DFT results

As on a Si site at the Σ5 (210)[001] symmetric tilt grain boundary of CaF2-type NiSi2, ground-state solute position, one solute per 1.30 nm² of boundary / r2SCAN / shortest As-Ni distance from the solute 2.34 Å / shortest As-Si distance from the solute 2.40 Å / Bader charge of the As solute -0.73 e / Voronoi volume of the As solute 17.5 Å³